With r2SCAN+rVV10, we obtain for the ligand transfer F* + AlCl(CH3)2 → CH3* + AlFCl(CH3), which hands CH3 to a top In atom (originally bonded to 6 F; already with 2 CH3 in place of as many F) on InF3 surface with (01-12) orientation (surface unit cell of 1.17 nm²) (remark: other bonds change too) a r(C-In) at the TS, bond formed of 2.17 Å, a r(Al-F) at the TS, bond formed of 1.71 Å, an Al-C separation at the saddle point (bond broken in the reaction) of 2.88 Å, a F-In interatomic distance at the saddle point, shorter of two bonds the reaction breaks of 2.29 Å, a r‡(F-In), longer of two cleaved bonds of 3.67 Å and a lower bound on the imaginary frequency of the first-order saddle point of 60 cm^-1.